Calculated properties

C-doped AlN (P63mc, 1.39% of Al sites substituted, 6.7×10²⁰ cm⁻³), dopants neutral and periodically arranged, cell fixed at undoped r2SCAN, Wyckoff site symmetry m, no SOC / TASK on r2SCAN geometries (remark: not checked against measurements) / theoretical band gap Eg of the undoped host: 5.874 eV
SnO2 (P42/mnm) with Se on 4.17% of the Sn sites (1.1×10²¹ cm⁻³), periodic array of neutral dopants, at the undoped r2SCAN lattice, no spin-orbit coupling / HSE06 on r2SCAN geometries (remark: not checked against measurements) / theoretical band gap Eg of the undoped host: 2.828 eV / theoretical Eg between filled and empty bands (doped supercell, sampled k-points): 2.299 eV
2H-phase WSe2 (P63/mmc) with 4.17% Mo-for-W substitution (dopant concentration 6.7×10²⁰ cm⁻³), neutral dopants periodically arranged in the layered bulk, cell fixed to the undoped r2SCAN+rVV10 one, spin-orbit interaction omitted / LAK on r2SCAN+rVV10 geometries (remark: not checked against measurements) / theoretical band gap Eg of the undoped host: 1.201 eV / theoretical Eg between filled and empty bands (doped supercell, sampled k-points): 1.189 eV
InGaZnO4 (R3m) with Br on 2.78% of the O sites (1.4×10²¹ cm⁻³), crystal with Ga and Zn in separate layers, periodic array of neutral dopants, site beside 1 Ga and 3 Zn, at the undoped r2SCAN lattice, site symmetry m, no spin-orbit coupling / LAK on r2SCAN geometries (remark: not checked against measurements) / theoretical band gap Eg of the undoped host: 1.981 eV
P-3m1 HfS2 doped with 6.2×10^20 cm^-3 As on S sites (2.08% substitution), neutral dopants periodically arranged in the layered bulk, cell fixed to the undoped r2SCAN+rVV10 one, spin-orbit interaction omitted / LAK on r2SCAN+rVV10 geometries (remark: not checked against measurements) / theoretical band gap Eg of the undoped host: 1.620 eV / theoretical Eg between filled and empty bands (doped supercell, sampled k-points): 0.625 eV
ZnO (space group P63mc) doped with 2.6×10²¹ cm⁻³ Ti (6.25% of the Zn sublattice), dopants neutral and periodically arranged, cell fixed at undoped r2SCAN, Wyckoff site symmetry m, no SOC / LAK on r2SCAN geometries (remark: not checked against measurements) / theoretical band gap Eg of the undoped host: 1.464 eV
β-Ga2O3:V (C2/m) with [V] = 1.6×10²¹ cm⁻³ (4.17% of the Ga sites), dopants: neutral and periodic, site neighbors: 6 O, lattice: undoped r2SCAN, site symmetry: m, SOC: off / r²SCAN (remark: not checked against measurements) / theoretical band gap Eg of the undoped host: 2.964 eV
Pb-doped InGaZnO4 (R3m, 6.25% of Ga sites, 7.7×10²⁰ cm⁻³), periodically doped crystal, Ga and Zn segregated by layer, neutral dopants, cell held at the pristine r2SCAN size and shape, no spin-orbit interaction / r²SCAN (remark: not checked against measurements) / theoretical band gap Eg of the undoped host: 1.746 eV
Zn2SnO4 (P4122) doped with 3.1×10^21 cm^-3 Hf on Zn sites (12.5% substitution), neutral impurity under periodic boundary conditions, site surrounded by 6 O, site-symmetry group 1, cell held at the undoped r2SCAN lattice, without spin-orbit coupling / HSE06 on r2SCAN geometries (remark: not checked against measurements) / theoretical band gap Eg of the undoped host: 3.228 eV
3C-SiC (space group F-43m) doped with 1.5×10²¹ cm⁻³ O occupying 3.12% of the C sites, neutral impurities periodically arranged on sites of 3m symmetry, undoped crystal's r2SCAN cell dimensions, no spin-orbit interaction / r²SCAN (remark: not checked against measurements) / theoretical band gap Eg of the undoped host: 1.720 eV
2H-WSe2 (P63/mmc) doped on the Se site to F/(F + Se) = 6.25% (2.0×10²¹ cm⁻³), bulk van der Waals crystal, ordered neutral dopants, lattice fixed at undoped-host r2SCAN+rVV10 values, m (Cs) site, without spin-orbit coupling / HSE06 on r2SCAN+rVV10 geometries (remark: not checked against measurements) / theoretical band gap Eg of the undoped host: 1.496 eV
heavily doped Si (Fd-3m) with Ti substituting for 1.56% of the host atoms (7.7×10²⁰ cm⁻³), neutral dopants on a regular lattice, r2SCAN cell of the dopant-free crystal, SOC off / r²SCAN (remark: not checked against measurements) / theoretical band gap Eg of the undoped host: 0.779 eV / theoretical Eg between filled and empty bands (doped supercell, sampled k-points): 0.719 eV